Ce3Rh2Ge2 (Pbcm, No. 57) by r2SCAN → N(E_F) 1.06 per eV per atom
MgZr3Zn2 (P4/mmm, No. 123) by r2SCAN → bulk modulus 96 GPa
W2SiP (P4mm, No. 99) by r2SCAN → second-order elastic constant C11 435 GPa, second-order elastic constant C12 166 GPa, second-order elastic constant C13 144 GPa, second-order elastic constant C33 468 GPa, second-order elastic constant C44 180 GPa, second-order elastic constant C66 247 GPa
Rh2PdSi (P4/mmm, No. 123) by r2SCAN → Drude plasma frequency 5.89 eV, rms Fermi velocity ⟨v_F²⟩^(1/2) 4.97 ×10⁵ m/s, electrical resistivity times electron MFP 7.61 ×10⁻¹⁶ Ω m², ħω_p,min 3.65 eV, largest intraband plasma frequency 6.73 eV, ρλ product along the best axis 5.84 ×10⁻¹⁶ Ω m²